Simulation summary

GGA-PBEsol gives adsorbed atomic S on the (100) surface of Cu (Fm-3m) (unreconstructed, with the step along [011], on the vicinal (9 -1 1) surface with terraces 11.4 Å wide, one S per 7.6 Å of step, with S at the step, bonded to 2 Cu of the step's edge and 2 Cu of the terrace) a z − z(unrelaxed step edge) of 1.33 Å, a lateral distance from the unrelaxed step edge (positive towards the lower terrace) of -1.23 Å and a nearest S–Cu separation of 2.24 Å.